crystal & case & functional & remark & shortest bond length O-Ti [Å] & longest bond length O-Ti [Å] & bond length O-Si (to the adsorbate) [Å] \\
\hline
OH-terminated anatase TiO$_2$(001) (4.7 terminal OH nm⁻²) & surface O atom (bonded to 2 Ti, and to Si of the adsorbate; 0.7 Å below the adsorbate-free surface's top heavy atom) beside intact adsorbed SiCl4, at a coverage of 0.78/nm² & r²SCAN+rVV10 & the real surface's full reconstruction is left out & 2.05 & 2.14 & 1.65 \\